Li2RuAl (space group #216) / DFT (PBE) / volume 13.4 Å³ per atom